DFT results

Task: estimate the r2SCAN+rVV10 shifted to the HSE06 gap result for monoclinic C4H7KO6 (space group Cc, monoclinic).
Answer: n(0) 1.55, high-frequency relative permittivity 2.39, refractive index at a wavelength of 589 nm 1.56, optical birefringence (λ → ∞) 0.036, optical anisotropy Δn (589 nm) 0.038 and Abbe number 65

Task: estimate the r2SCAN+rVV10 shifted to the HSE06 gap result for hexagonal Rb4Na2BiP (space group P-6m2, hexagonal).
Answer: n(0) 2.71, high-frequency relative permittivity 7.33, refractive index at a wavelength of 589 nm 3.01, optical birefringence (λ → ∞) 0.150, optical anisotropy Δn (589 nm) 0.137 and threshold energy for direct absorption of 1 per micrometer 0.82 eV

Q: What does r2SCAN shifted to the HSE06 gap give for LiTlPtF6 (space group P-31c)?
A: The n(0) is 1.68, the high-frequency relative permittivity is 2.81, the refractive index at a wavelength of 589 nm is 1.71, the optical birefringence (λ → ∞) is 0.013, the optical anisotropy Δn (589 nm) is 0.018 and the Abbe number is 28.

Task: estimate the r2SCAN+U+rVV10 shifted to the HSE06 gap result for triclinic MnH10As4O16 (space group P-1, triclinic).
Answer: n(0) 1.64, high-frequency relative permittivity 2.69, refractive index at a wavelength of 589 nm 1.66, optical birefringence (λ → ∞) 0.076, optical anisotropy Δn (589 nm) 0.079 and Abbe number 52